First-principles data

We ran r2SCAN+rVV10 on the reaction P=O + HCl → P(Cl)-OH of one molecule with one P=O bond in amorphous Si28B6P4O75 (BPSG, 3 B : 2 P : 14 Si) (at one 1.45 Å bond picked for a low transition state, with the attacked P bonded to 4 O, and the double bond's O to 1 P, before the molecule comes) (remark: the glass is a bond-switching model) and found that its Bader charge of the attacked P is 3.77 e and its Bader charge of the double bond's O is -1.46 e.